DFT results

Within r²SCAN, Y2NS in R3m is found to have a net magnetization of 0.2 μB per atom. Within r²SCAN, Ru4Zr5Sc in #123 is found to have a net magnetization of 0.3 μB per atom. Cu3Ag4RbF12 in #204 was studied in r²SCAN, where its net magnetization equals 0.2 μB per atom. VYRbCl6 in #163 was studied in r2SCAN+U+rVV10, where its net magnetization equals 0.3 μB per atom.